1. substrate-free HfO2 film 6 cation layers thick, cut parallel to the (101) plane of the tetragonal P42/nmc crystal, indexed on a 3.6 × 3.6 × 5.2 Å cell, bare, doped with 1 Nb for Hf and 1 N for O per 45 Å² cell, dopants in the outermost cation layer: r2SCAN+rVV10 (remark: this method missed its lab check; the doped film is only metastable; the doped film is only metastable with the dopants in the middle) segregation energy from the film's middle (negative if favorable) -0.292 eV per Nb